Calculated properties

When aqueous [Ni(NH3)4(H2O)2]³⁺ (octahedral, doublet) is calculated with ωB97M-V/SMD//B3LYP-D4 with no outer waters, the Wiberg bond index (WBI) for Ni–N(ammonia) is 0.40, the WBI_min(Ni–OH2) is 0.16 and the maximum nickel–water bond order (Wiberg) is 0.17.